DFT results

When ordered Ga0.5Al0.5O [R-3m] is calculated with r2SCAN with spin–orbit coupling (remark: The undoped crystal's own electrons and holes change the coefficient by 10 μV/K or more up to 10¹⁹ per cm³ at 300 K, up to 10²⁰ at 600 K and up to 10²⁰ at 900 K, and the second set's often at heavier doping and lower temperature too. Those values hang on the overlap, and on giving electrons and holes the same relaxation time. r2SCAN can close a real gap. HSE06 gives these bands a gap of 0.08 eV), the intrinsic a-axis conductivity normalised by the relaxation time τ at room temperature is 16 ×10¹⁸ per Ω m s, the intrinsic a-axis conductivity normalised by the relaxation time τ at 600 K is 29 ×10¹⁸ per Ω m s, the intrinsic a-axis conductivity normalised by the relaxation time τ at 900 K is 41 ×10¹⁸ per Ω m s, the c-axis electrical conductivity per relaxation time σ/τ of the undoped material at room temperature is 1.2 ×10¹⁸ per Ω m s, the c-axis electrical conductivity per relaxation time σ/τ of the undoped material at 600 K is 1.9 ×10¹⁸ per Ω m s and the c-axis electrical conductivity per relaxation time σ/τ of the undoped material at 900 K is 2.6 ×10¹⁸ per Ω m s.

We ran HSE06 with spin–orbit coupling on Ag9BS6 [P1] and found that its conductivity-to-relaxation-time ratio (undoped, most conductive direction, 900 K) is 0.0077 ×10¹⁸ per Ω m s, its undoped conductivity-to-relaxation-time ratio in the second most conductive principal direction at 900 K is 0.0066 ×10¹⁸ per Ω m s and its σ3/τ (undoped, 900 K) is 0.0060 ×10¹⁸ per Ω m s.

We ran HSE06 with spin–orbit coupling on ScSeS [C2/m] and found that its undoped conductivity σ divided by scattering time τ at 600 K is 0.0012 ×10¹⁸ per Ω m s and its undoped conductivity σ divided by scattering time τ at 900 K is 0.046 ×10¹⁸ per Ω m s.

When Ag2PbGeS4 [Ama2] is calculated with r2SCAN with spin–orbit coupling (remark: The undoped crystal's own electrons and holes change the coefficient by 10 μV/K or more up to 10¹⁸ per cm³ at 900 K, and the second set's often at heavier doping and lower temperature too. Those values hang on the gap, and on giving electrons and holes the same relaxation time. r2SCAN usually makes a gap too narrow. HSE06 gives these bands a gap of 1.84 eV), the undoped conductivity σ divided by scattering time τ at 600 K is 2.5e-05 ×10¹⁸ per Ω m s and the undoped conductivity σ divided by scattering time τ at 900 K is 0.0030 ×10¹⁸ per Ω m s.